First-principles data

| Formula | Space group | System | Theory | Remark | Energy of substitution [eV] |
|---|---|---|---|---|---|
| GeSi2O6 | C2/c | V substituting for Ge, 1 in 4 | HSE06 hybrid DFT | doubtful: it includes the strain energy of another functional's geometry | -2.19 |
| Ta4Mo5 | I4/mmm | Zr substituting for Ta, 1 in 12 | rev-vdW-DF2 | doubtful: it includes the strain energy of another functional's geometry | 0.53 |
| Ga$_{2}$InAs$_{2}$Sb | I$\bar{4}$m2, tetragonal | Mg substituting for Ga, substituted fraction x = 1/10 | HSE06 hybrid DFT | doubtful: it includes the strain energy of another functional's geometry | 0.43 |
| aluminum zirconium carbide (Al$_{4}$Zr$_{2}$C$_{5}$) | R$\bar{3}$m, rhombohedral | Au substituting for Zr, substituted fraction x = 1/8 | HSE06 hybrid DFT | doubtful: it includes the strain energy of another functional's geometry | 7.62 |
| silver tin telluride (Ag$_{2}$SnTe$_{3}$) | Cc, monoclinic | Se substituting for Te (site 3 of 3), substituted fraction x = 1/18 | HSE06 hybrid DFT | - | -0.17 |
| Ir-Ni compound IrNi$_{3}$ | P4/mmm, tetragonal | Pt substituting for Ir, substituted fraction x = 1/8 | r2SCAN+rVV10 | - | -0.26 |
| Cd4Zn2S3Te3 | P3m1 | Hg substituting for Cd (site 2 of 4), 1 in 12 | HSE06 hybrid DFT | doubtful: it includes the strain energy of another functional's geometry | 0.94 |
| Zr-Co-Ga compound Zr$_{2}$CoGa | P2$_{1}$/m, monoclinic | Mo substituting for Zr (16-fold site), substituted fraction x = 1/16 | rMS-RPBEl | doubtful: it includes the strain energy of another functional's geometry | 1.42 |
| Zr-Ti-Rh compound Zr$_{3}$TiRh$_{4}$ | P4/mmm, tetragonal | Ta substituting for Zr (12-fold site), substituted fraction x = 1/12 | r2SCAN+SOC | doubtful: it includes the strain energy of another functional's geometry | 0.82 |
| Zn2SSe | Cm | Te substituting for S (site 1 of 3), 1 in 9 | r2SCAN meta-GGA | - | 1.04 |
| M-type TaGdO$_{4}$ | C2/c, monoclinic | W substituting for Gd, substituted fraction x = 1/4 | r2SCAN meta-GGA | - | 8.30 |
| indium gallium antimonide (InGa$_{2}$Sb$_{3}$) | P3m1, trigonal | Sn substituting for Sb (site 3 of 6), substituted fraction x = 1/18 | PET-OMat-S+D3(BJ) (machine-learned potential) | - | 0.34 |
| Ca2HfPt7P3 | F222 | Co substituting for Pt (site 2 of 4), 1 in 14 | TM | doubtful: it includes the strain energy of another functional's geometry | 0.83 |
| nickel zirconium germanide (Ni$_{2}$ZrGe$_{2}$) | I4/mmm, tetragonal | Si substituting for Ge, substituted fraction x = 1/10 | DFT (PBEsol) | - | -0.67 |
| Sr-Cu-Zn-Sn compound Sr$_{2}$Cu$_{3}$ZnSn$_{4}$ | C222, orthorhombic | Al substituting for Sn (site 1 of 3), substituted fraction x = 1/12 | DFT (PBEsol) | - | 0.17 |
| calcium silver germanide (Ca$_{3}$Ag$_{2}$Ge$_{4}$) | C2/m, monoclinic | Ga substituting for Ge (3-fold site), substituted fraction x = 1/12 | HSE06 hybrid DFT | - | -0.04 |